{"compound": "WTiS₂Se₂", "space_group": "P6̄m2", "system": "lattice parameters set to WNbS₂Se₂ values", "method": "SCAN", "calculated band gap [eV]": 0.00}
{"compound": "ordered Sr₀.₂₅Ca₀.₇₅Ge", "space_group": "Cm", "system": "-2% strain applied along the [100] axis", "method": "HSE12s", "calculated band gap [eV]": 0.00}